{"formula": "wurtzite AlN", "sg": "P63mc", "case": "Hf on Al's site next to Y on Al's site, charge -1, spin 1, about Cs symmetry, nucleus: Y with 5 N at 2.18 to 2.97 Å, part of the defect, 2.92 Å from the atom with the most spin", "xc": "HSE", "remark": "hardly checked against measurements for such a metal; the orbital term is left out, and may be large; the isotropic part lacks core polarization", "principal ⁸⁹Y hyperfine value (smallest in size) [MHz]": -12.8, "principal ⁸⁹Y hyperfine value (middle in size) [MHz]": -13.6, "principal ⁸⁹Y hyperfine value (largest in size) [MHz]": -23.7}
{"formula": "hexagonal La2O3", "sg": "P-3m1", "case": "Ge on La's site next to Y on La's site, charge 0, spin 1/2, about Cs symmetry, nucleus: Y with 7 O at 2.24 to 2.55 Å, part of the defect, 3.41 Å from the atom with the most spin", "xc": "HSE", "remark": "this charge is never the stable one; the isotropic part lacks core polarization", "principal ⁸⁹Y hyperfine value (smallest in size) [MHz]": -1.96, "principal ⁸⁹Y hyperfine value (middle in size) [MHz]": -2.06, "principal ⁸⁹Y hyperfine value (largest in size) [MHz]": -2.33}
{"formula": "HfO2", "sg": "Pca21", "case": "Si on Hf's site next to Y on Hf's site, charge 0, spin 1/2, about C1 symmetry, nucleus: Y with 8 O at 2.21 to 2.81 Å, part of the defect, 4.44 Å from the atom with the most spin", "xc": "HSE", "remark": "a lower, rearranged state exists; the electron may be partly the host's own; the isotropic part lacks core polarization", "principal ⁸⁹Y hyperfine value (smallest in size) [MHz]": 0.08, "principal ⁸⁹Y hyperfine value (middle in size) [MHz]": 0.11, "principal ⁸⁹Y hyperfine value (largest in size) [MHz]": 0.18}